DFT results

* IrTaGe [F$\bar{4}$3m]: HSE N$_{v}$*K* (electrons, HSE06) 3.2, minimum eigenvalue of the electron effective mass tensor at the HSE06 level 0.30 m_0, HSE06 conduction-band effective mass in the heavy-mass direction 0.30 m_0, min[E$_{CB2}$(k) − E$_{CB1}$(k)] for k near the CBM (HSE06) 0.95 eV, assured electron complexity factor (HSE06) 3.2, assured DOS mass m$_{d}$* for electrons from HSE06 0.64 m_0
* AlSi4As [P3m1]: HSE N$_{v}$*K* (electrons, HSE06) 9.4, minimum eigenvalue of the electron effective mass tensor at the HSE06 level 0.32 m_0, HSE06 conduction-band effective mass in the heavy-mass direction 0.35 m_0, min[E$_{CB2}$(k) − E$_{CB1}$(k)] for k near the CBM (HSE06) 0.23 eV, assured electron complexity factor (HSE06) 9.4, assured DOS mass m$_{d}$* for electrons from HSE06 1.46 m_0
* Zr$_{3}$OS$_{5}$ [Cm]: HSE N$_{v}$*K* (electrons, HSE06) 2.5, minimum eigenvalue of the electron effective mass tensor at the HSE06 level 0.29 m_0, HSE06 conduction-band effective mass in the heavy-mass direction 6.19 m_0, min[E$_{CB2}$(k) − E$_{CB1}$(k)] for k near the CBM (HSE06) 0.39 eV, assured electron complexity factor (HSE06) 2.5, assured DOS mass m$_{d}$* for electrons from HSE06 1.38 m_0
* Ga$_{2}$HgSi$_{6}$Se$_{2}$ [R$\bar{3}$m]: HSE N$_{v}$*K* (electrons, HSE06) 17.1, HSE06 conduction-band effective mass in the heavy-mass direction 4.61 m_0, min[E$_{CB2}$(k) − E$_{CB1}$(k)] for k near the CBM (HSE06) 0.03 eV, assured electron complexity factor (HSE06) 17.1, assured DOS mass m$_{d}$* for electrons from HSE06 2.28 m_0, smallest HSE06 direct gap between the first and second conduction bands near the band edge (up to 5 eV) 0.03 eV
* ZnGa2GeN4 [Pmn21]: HSE N$_{v}$*K* (electrons, HSE06) 1, minimum eigenvalue of the electron effective mass tensor at the HSE06 level 0.20 m_0, HSE06 conduction-band effective mass in the heavy-mass direction 0.23 m_0, min[E$_{CB2}$(k) − E$_{CB1}$(k)] for k near the CBM (HSE06) 2.46 eV, assured electron complexity factor (HSE06) 1, assured DOS mass m$_{d}$* for electrons from HSE06 0.21 m_0
* LiBeP [P63mc]: HSE N$_{v}$*K* (electrons, HSE06) 11.0, minimum eigenvalue of the electron effective mass tensor at the HSE06 level 0.30 m_0, HSE06 conduction-band effective mass in the heavy-mass direction 3.09 m_0, min[E$_{CB2}$(k) − E$_{CB1}$(k)] for k near the CBM (HSE06) 0.00 eV, assured electron complexity factor (HSE06) 8.4, assured DOS mass m$_{d}$* for electrons from HSE06 1.96 m_0
* Ag$_{8}$SF$_{6}$ [R$\bar{3}$]: HSE N$_{v}$*K* (electrons, HSE06) 1, minimum eigenvalue of the electron effective mass tensor at the HSE06 level 0.39 m_0, HSE06 conduction-band effective mass in the heavy-mass direction 0.42 m_0, min[E$_{CB2}$(k) − E$_{CB1}$(k)] for k near the CBM (HSE06) 2.71 eV, assured electron complexity factor (HSE06) 1, assured DOS mass m$_{d}$* for electrons from HSE06 0.40 m_0
* Sn$_{2}$ZnO$_{3}$ [Imm2]: HSE N$_{v}$*K* (electrons, HSE06) 2.3, minimum eigenvalue of the electron effective mass tensor at the HSE06 level 0.40 m_0, HSE06 conduction-band effective mass in the heavy-mass direction 0.68 m_0, min[E$_{CB2}$(k) − E$_{CB1}$(k)] for k near the CBM (HSE06) 0.89 eV, assured electron complexity factor (HSE06) 2, assured DOS mass m$_{d}$* for electrons from HSE06 0.78 m_0